DFT results

Formula, Symmetry, Method, Cell length a [angstrom], Unit-cell parameter b [angstrom], Unit cell dimension c [angstrom]
PrFe3Ni6As5, Ama2, GGA-PBE, 10.24, 12.11, 6.986